DFT results

Calculations on an O atom (bonded to 1 Ga and 2 Zn; to 1 In, 1 Ga and 2 Zn without the defect; 3.24 Å from the defect) at an O vacancy holding two H (charge +2; as one H on metal and a hydroxyl; the missing O was bonded to 3 In and 1 Zn; nearest metals In at 1.8 Å, Zn at 2.0 Å, In at 2.4 Å, In at 2.6 Å and Ga at 3.5 Å) in amorphous InGaZnO₄ (a-InGaZnO₄) with LAK on r2SCAN geometries (remark: such values missed their lab check; a learned potential made the glass; includes a lasting rearrangement of the glass) yield a quadrupole coupling C_Q of ¹⁷O of 3.40 MHz.